DFT results

Calculations on a surface Ti atom (bonded to 5 O, and to N of the adsorbate; 1.5 Å below the adsorbate-free surface's top heavy atom) beside the adsorbed product of the step O-H* + O-Ti(NMe2)3* → (O)2Ti(NMe2)2* + HNMe2 (earlier: Ti(NMe2)4 binds at O-H and loses NMe2 as HNMe2) on hydroxylated anatase TiO2(001), with 4.7 terminal OH per nm² (coverage 0.78 per nm²) with r2SCAN+rVV10 (remark: the real surface's full reconstruction is left out; the product may have lower forms) yield a length of the shortest titanium–oxygen bond of 1.91 Å, a max. Ti-O bond distance of 2.07 Å and a length of the Ti-N bond to the adsorbed species of 2.15 Å.